Calculated properties

Task: estimate the HSE06@PBE result for a neutral In-on-Ga antisite defect (InGa) in InGaAl2O6 [R3] (40-atom simulation cell).
Answer: calculated largest E_g near the Fermi energy 4.730 eV and calculated energy gap between occupied and unoccupied states 4.730 eV